DFT results

Formula  Case  Functional  Remark  Phonon frequency at 50% thermal conductivity accumulation [THz]  Phonon mean free path Λ corresponding to a normalized cumulative thermal conductivity of 50% [nm]
4H-SiC  magnesium atom occupying a carbon lattice site, 4H polytype, quasi-cubic (k) C site, charge +2, 2 unpaired electrons, Mg relaxed off the site, no free-carrier scattering, 1e20 defects/cm³, 300 K, relaxation-time approximation  HSE06 (partly with r²SCAN force constants) + T-matrix and Boltzmann transport  the same calculation in r2SCAN missed its lab check on dopants that give free carriers; the defect's scattering is probably a little low; leaves out scattering by the defect's spin or reorientation; may not be converged in the phonon mesh; from a small supercell, whose images affect the defect strongly  2.4  1800